- tetragonal Zr2CrNiIr2Al2 (P-4m2): r2SCAN meta-GGA zirconium 4d density of states at the Fermi energy per eV per zirconium atom 0.16, chromium 3d density of states at the Fermi energy per eV per chromium atom 0.19, nickel 3d density of states at the Fermi energy per eV per nickel atom 0.47, iridium 5d density of states at the Fermi energy per eV per iridium atom 0.14, aluminum 3p density of states at the Fermi energy per eV per aluminum atom 0.11